Simulation summary

| crystal | symmetry | theory | result |
|---|---|---|---|
| rhombohedral K₂CeTe₃O₁₂ | R3̄m | r²SCAN | magnetization M 0.00 μB/atom |
| rhombohedral ZnGaPS | R3m | DD-r2SCANH with spin-orbit coupling | DD-r²SCANH direct–fundamental gap difference Eg,dir − Eg 0.13 eV |